r2SCAN run on Li substituted at the Ru position in non-crystalline Ru50Zr50, averaged over sites (remark: not checked against measurements; a learned potential made the glass; some hops end in hardly any well; sites were chosen for an easy hop of the host's atom) finished: barrier to hop into a neighbouring Ru vacancy = 0.55 eV